Crystal	Space group	Theory	Remark	Highest Γ-point phonon frequency [cm^-1]
RuCo2PtSi8	P4/mmm	SevenNet-l3i5 (machine-learned potential)	doubtful: it relaxed to a cell whose proportions differ from the given one's by over 8%; without LO-TO splitting	407
InBAsSb	#25	PET-OMat-S (machine-learned potential)	doubtful: it relaxed to a cell whose proportions differ from the given one's by over 8%; without LO-TO splitting	570